| formula | symmetry | case | experiment | functional | remark | result |
|---|---|---|---|---|---|---|
| MnNa2N2 | Ibam, orthorhombic | - | - | PBEsol | - | shear modulus 34 GPa; Young's modulus 89 GPa |
| TiCuBaTe3 | Cmcm, orthorhombic | - | - | PBEsol | - | shear modulus 23 GPa; Young's modulus 60 GPa |
| ZnCdGe2As4 | I-42m, tetragonal | (103) slab | - | r²SCAN+rVV10 | - | surface energy 0.78 J/m² |
| CoMnGe2 | P6_3/mmc, hexagonal | - | - | r2SCAN | - | largest atomic moment 3.23 μB; magnetisation 0.00 T; size of the spin polarisation at Fermi level 0.00 %; lead of parallel spins over the best other order -9 meV per magnetic atom |
| Co2FeHf | P4/mmm, tetragonal | - | - | r2SCAN | - | shear modulus 83 GPa; Young's modulus 213 GPa |
| CuPrO3 | R-3c, rhombohedral | - | - | HSE06 | - | density 7.44 g/cm³; energy above competing phases 75 meV/atom |
| OsRhYS5 | C2/m, monoclinic | - | - | r²SCAN+rVV10 | - | energy of formation -1.01 eV per atom |
| NbTa2Zr6C2N7 | R3m, rhombohedral | - | - | r2SCAN | - | net moment 0.00 μB per atom |
| NbNi2Si | P-3m1, trigonal | - | - | r2SCAN | - | volume 12.4 Å³ per atom |
| Ga3BiO6 | Pna2_1, orthorhombic | spin polarization neglected | - | r²SCAN+U+rVV10 | - | volume 11.7 Å³ per atom |
| Cu4Y3SrO8 | R-3m, rhombohedral | (21-31) slab | - | r2SCAN | - | surface energy 0.85 J/m² |
| Zn2Ni2O5 | P-1 | - | - | r²SCAN+U | - | energy of formation -1.26 eV per atom |
| Ti2BaO4 | Pmma, orthorhombic | - | - | r²SCAN+U | - | net moment 0.00 μB per atom |
| Mo2Sr2O7 | R3m, rhombohedral | - | - | r2SCAN | - | density 5.41 g/cm³; energy above competing phases 158 meV/atom; cohesive energy 5.71 eV/atom; states at Fermi level 0.23 per eV per atom |
| TaCu3O4 | P-62m, hexagonal | - | - | r2SCAN | - | density 7.19 g/cm³; energy above competing phases 333 meV/atom; cohesive energy 5.18 eV/atom |
| wurtzite CdTe | P63mc | - | CdTe (F-43m): formation enthalpy = -92.5 kJ/mol, or -0.479 eV/atom (single crystal, 298 K) | HSE06+D3 | - | energy of formation -0.47 eV per atom |
| Hg2CdTe2S | Cmc21 | - | - | r²SCAN+rVV10 | - | density 7.10 g/cm³; energy above competing phases 56 meV/atom; cohesive energy 2.13 eV/atom |
| FeCaLiN2 | P3m1, trigonal | (11-20) slab | - | r2SCAN | - | surface energy 1.16 J/m² |
| Ba4P2Te | I-42d, tetragonal | - | - | r²SCAN+rVV10 | - | volume 35.4 Å³ per atom |
| Cr2SnTe5 | P21/m | - | - | HSE06+D3 | the magnetic order is undecided | net moment 0.03 μB per atom |
| Cu2Ge2Te3 | R3, rhombohedral | - | - | r²SCAN+rVV10 | - | density 5.99 g/cm³; energy above competing phases 37 meV/atom; cohesive energy 3.47 eV/atom; states at Fermi level 0.01 per eV per atom |
| ZrGa2AgO6 | C2/c, monoclinic | - | - | r2SCAN | - | volume 12.7 Å³ per atom |
| MnCoSn | Cmcm | - | - | r2SCAN | - | energy of formation -0.02 eV per atom |
| Ni3Pd4Zn | P4/mmm | double counting: fixed, bands: r2scan, kelvin: 600 | - | r²SCAN+DMFT at 600 K with a fixed double counting, paramagnetic | - | paramagnet's gap by DMFT 0.0 eV; paramagnet's largest lasting local moment along one axis by DMFT 0.50 μB; largest instantaneous local moment along one axis by DMFT 1.04 μB |